Q: What does r²SCAN give for HfZr2N (C2221)?
A: The bulk elastic modulus is 149 GPa.

Task: estimate the r²SCAN+rVV10 result for Sc5BSe4 (I4/m).
Answer: bulk elastic modulus 88 GPa

Q: What does r²SCAN give for Mg2ZnP2 (P3m1)?
A: The bulk elastic modulus is 71 GPa.

Task: estimate the r²SCAN result for Cu3Dy3Sb4 (I-43d).
Answer: bulk elastic modulus 84 GPa